{"formula": "hexagonal ZrS2", "sg": "P6_3mc", "case": "point defect Sb_{Zr}, 1 out of 8", "xc": "M11", "remark": "doubtful", "calculated maximum gap around the Fermi energy [eV]": 1.204, "net spin magnetisation per cell [Bohr magnetons]": 0.500, "highest spin moment of any atom [Bohr magnetons]": 0.075, "observed": "undoped ZrS2 (C6, P-3m1): band gap = 1.68 eV (indirect)"}
{"formula": "HfTaNiSi2", "sg": "C2/m", "case": "(010) surface, 3.8 Å film", "xc": "PET-OMat-S (machine-learned potential)", "surface formation energy [J m⁻²]": 2.26}